Simulation summary

Q: What does r2SCAN+rVV10 give for La(111) on CaF2(110) (fluorite structure) (remark: this method failed a lab check: a work of adhesion's change between two substrates)?
A: The ideal work of separation (W_sep) is 0.75 J/m², the interfacial work of adhesion (bounded above by 2γ of the metal) is 0.75 J/m² and the Young contact angle θY is 97 °.

Task: estimate the HSE06 with spin–orbit coupling result for InP/ZnS0.1875Te0.8125 on InP(110) (remark: this method failed a lab check: barrier for electrons).
Answer: conduction band offset of the second layer with respect to the first layer 0.796 eV

Task: estimate the r2SCAN with HSE06 band edges result for the ScCu/GaN(0001) interface (remark: this method failed its lab check).
Answer: φBn 0.59 eV and φBp 2.56 eV

Task: estimate the r2SCAN+rVV10 result for 1L GeSe supported on TiS2.
Answer: unrelaxed separation energy per unit area 0.380 J/m², equilibrium interlayer distance deq 3.091 angstrom, contact work function 5.905 eV and sheet-induced vacuum level shift -0.761 eV

Task: estimate the r2SCAN+rVV10 result for PrScO3(100) [Pnma]/LaFeO3(100) [Pnma].
Answer: separation work 2.90 J/m², shortest nearest-neighbour distance across the interface 2.02 angstrom and interface dipole Δ -0.31 eV

Q: What does r2SCAN+rVV10 give for Rh2P(110) [Fm-3m]/InGaSb2(100) [P-4m2] [zincblende (110)] (remark: this method failed a lab check: work of separation)?
A: The separation work is 1.85 J/m².

Task: estimate the HSE06 with spin–orbit coupling result for the interface of Ge with InxAl1−xP (x = 0.625) (substrate: GaAs(110)) (remark: this method failed a lab check: barrier for electrons).
Answer: conduction band offset of the second layer with respect to the first layer 0.206 eV

Task: estimate the r2SCAN+rVV10 with HSE06 band edges result for P-3m1 PtSe2(0001) on P-3m1 SnS2(0001) (remark: this method failed a lab check: a barrier's change between two metals on one substrate).
Answer: φBn 0.25 eV and φBp 2.03 eV